Within PBE, AlTaO4 (#12) (ordering with P-1 symmetry, 65% of pairs unlike) is found to have an energy relative to the C2/m order of 72.74 meV/atom.
Within PBE, MgZnO2 (#15) is found to have an energy relative to the C2/m order of 0.008 meV/atom.
Within PBEsol0, Pb2SSe (#15) (remark: doubtful: it includes the strain energy of another functional's geometry) is found to have an energy relative to the C2/m order of -0.005 meV/atom.
SnGeTe2 (#8) was studied in PET-MAD-S 1.6 (machine-learned potential), where its energy relative to the C2/m order equals -13.41 meV/atom.